Calculated properties

PBEsol predicts that the point defect Yᵢ⁰ in Y₂Ge₃ (Immm) (supercell of 25 atoms, under yttrium-rich conditions) has a defect formation energy of 1.5 eV.

r²SCAN+rVV10 predicts that the point defect Irᵢ⁰ in BaIrPdIn₂ (P4/nmm) (supercell size: 30 atoms, reference: pure elements) has a defect formation energy of 1.1 eV.

MS-B86bl gives the point defect V_Ir⁰ in Y₃Ir₂NiAl₃ (P31m) (supercell size: 27 atoms, reference: pure elements) (remark: doubtful: it includes the strain energy of another functional's geometry) a defect formation energy of 1.7 eV.

r2SCAN gives the point defect Pt_Ag⁰ in PtAgCuAl₃ (Pmm2) (supercell size: 24 atoms, reference: pure elements) a defect formation energy of -1.0 eV.